First-principles data

[DFT-r2SCAN] Y2Fe3Ir in P63/mmc, no. 194: interband imaginary permittivity ε″ at 3 eV = 15, interband imaginary permittivity ε″ at 5 eV = 6.4
[DFT-r2SCAN] LaGaSi in I41md: interband imaginary permittivity ε″ at 0.5 eV = 57, interband imaginary permittivity ε″ at 0.75 eV = 41, interband imaginary permittivity ε″ at 1 eV = 31, interband imaginary permittivity ε″ at 1.25 eV = 27, interband imaginary permittivity ε″ at 1.5 eV = 24, interband imaginary permittivity ε″ at 2 eV = 15
[DFT-r2SCAN] Rh3In2Sn2 in R-3m, no. 166: interband imaginary permittivity ε″ at 3 eV = 11, interband imaginary permittivity ε″ at 5 eV = 11
[DFT-r2SCAN] CaY2Pd3Al3 in Amm2, no. 38: interband imaginary permittivity ε″ at 3 eV = 12, interband imaginary permittivity ε″ at 5 eV = 5.8
[DFT-r2SCAN] ScCo2RhC in P4/mmm, no. 123: interband imaginary permittivity ε″ at 3 eV = 16, interband imaginary permittivity ε″ at 5 eV = 8.3
[DFT-r2SCAN] Ba2Mg4GeSi3 in P-4m2: interband imaginary permittivity ε″ at 3 eV = 20, interband imaginary permittivity ε″ at 5 eV = 5.8
[DFT-r2SCAN] ScNi6Cu6 in Immm: interband imaginary permittivity ε″ at 0.5 eV = 92, interband imaginary permittivity ε″ at 0.75 eV = 59, interband imaginary permittivity ε″ at 1 eV = 40, interband imaginary permittivity ε″ at 1.25 eV = 31, interband imaginary permittivity ε″ at 1.5 eV = 28, interband imaginary permittivity ε″ at 2 eV = 19
[DFT-r2SCAN] TiTaRh2 in P4/mmm: interband imaginary permittivity ε″ at 0.5 eV = 74, interband imaginary permittivity ε″ at 0.75 eV = 31, interband imaginary permittivity ε″ at 1 eV = 21, interband imaginary permittivity ε″ at 1.25 eV = 23, interband imaginary permittivity ε″ at 1.5 eV = 24, interband imaginary permittivity ε″ at 2 eV = 24
[r2SCAN+rVV10] La2SnBi6 in C2/m, no. 12: interband imaginary permittivity ε″ at 3 eV = 14, interband imaginary permittivity ε″ at 5 eV = 6.6
[DFT-r2SCAN] Sr2Pd3Bi in R-3m, no. 166: interband imaginary permittivity ε″ at 0.5 eV = 54, interband imaginary permittivity ε″ at 0.75 eV = 41, interband imaginary permittivity ε″ at 1 eV = 44, interband imaginary permittivity ε″ at 1.25 eV = 25, interband imaginary permittivity ε″ at 1.5 eV = 15, interband imaginary permittivity ε″ at 2 eV = 13
[DFT-r2SCAN] La3Al2Ge4 in C2/m, no. 12: interband imaginary permittivity ε″ at 0.5 eV = 66, interband imaginary permittivity ε″ at 0.75 eV = 39, interband imaginary permittivity ε″ at 1 eV = 28, interband imaginary permittivity ε″ at 1.25 eV = 24, interband imaginary permittivity ε″ at 1.5 eV = 24, interband imaginary permittivity ε″ at 2 eV = 21
[DFT-r2SCAN] Hf3CuAu2Al3 in P-62m: interband imaginary permittivity ε″ at 0.5 eV = 58, interband imaginary permittivity ε″ at 0.75 eV = 42, interband imaginary permittivity ε″ at 1 eV = 39, interband imaginary permittivity ε″ at 1.25 eV = 34, interband imaginary permittivity ε″ at 1.5 eV = 32, interband imaginary permittivity ε″ at 2 eV = 23
[DFT-r2SCAN] PrNi3In6 in Pmmn: interband imaginary permittivity ε″ at 0.5 eV = 65, interband imaginary permittivity ε″ at 0.75 eV = 34, interband imaginary permittivity ε″ at 1 eV = 26, interband imaginary permittivity ε″ at 1.25 eV = 26, interband imaginary permittivity ε″ at 1.5 eV = 24, interband imaginary permittivity ε″ at 2 eV = 22
[DFT-r2SCAN] ordered Zr0.5Ti0.5Pd7 in P4/mmm, no. 123: interband imaginary permittivity ε″ at 0.5 eV = 86, interband imaginary permittivity ε″ at 0.75 eV = 48, interband imaginary permittivity ε″ at 1 eV = 36, interband imaginary permittivity ε″ at 1.25 eV = 28, interband imaginary permittivity ε″ at 1.5 eV = 35, interband imaginary permittivity ε″ at 2 eV = 29
[DFT-r2SCAN] Nb2RhPt in I4/mmm, no. 139: interband imaginary permittivity ε″ at 3 eV = 18, interband imaginary permittivity ε″ at 5 eV = 13
[DFT-r2SCAN] ZrPd4Au3 in I4/mmm: interband imaginary permittivity ε″ at 3 eV = 17, interband imaginary permittivity ε″ at 5 eV = 6.2
[DFT-r2SCAN] Y2Au2Sn3 in Cmcm, no. 63: interband imaginary permittivity ε″ at 3 eV = 13, interband imaginary permittivity ε″ at 5 eV = 7.6
[DFT-r2SCAN] La2Zn4AlGe3 in P-4m2, no. 115: interband imaginary permittivity ε″ at 0.5 eV = 53, interband imaginary permittivity ε″ at 0.75 eV = 49, interband imaginary permittivity ε″ at 1 eV = 37, interband imaginary permittivity ε″ at 1.25 eV = 31, interband imaginary permittivity ε″ at 1.5 eV = 27, interband imaginary permittivity ε″ at 2 eV = 24
[DFT-r2SCAN] AgAu6Zn2 in C2/m, no. 12: interband imaginary permittivity ε″ at 0.5 eV = 77, interband imaginary permittivity ε″ at 0.75 eV = 47, interband imaginary permittivity ε″ at 1 eV = 25, interband imaginary permittivity ε″ at 1.25 eV = 13, interband imaginary permittivity ε″ at 1.5 eV = 7.7, interband imaginary permittivity ε″ at 2 eV = 3.6
[DFT-r2SCAN] TaPd6Au5 in Cmmm, no. 65: interband imaginary permittivity ε″ at 0.5 eV = 77, interband imaginary permittivity ε″ at 0.75 eV = 45, interband imaginary permittivity ε″ at 1 eV = 34, interband imaginary permittivity ε″ at 1.25 eV = 35, interband imaginary permittivity ε″ at 1.5 eV = 38, interband imaginary permittivity ε″ at 2 eV = 32
[DFT-r2SCAN] Ca2PtAu3Ge4 in P-4m2, no. 115: interband imaginary permittivity ε″ at 3 eV = 9.3, interband imaginary permittivity ε″ at 5 eV = 7.1
[DFT-r2SCAN] LiZn13 in Fm-3c, no. 226: interband imaginary permittivity ε″ at 3 eV = 20, interband imaginary permittivity ε″ at 5 eV = 3.1
[DFT-r2SCAN] Hf2PdGa in P4/mmm, no. 123: interband imaginary permittivity ε″ at 3 eV = 14, interband imaginary permittivity ε″ at 5 eV = 9.0
[DFT-r2SCAN] Sr2ScIr4Ge3 in P-4m2: interband imaginary permittivity ε″ at 3 eV = 15, interband imaginary permittivity ε″ at 5 eV = 7.4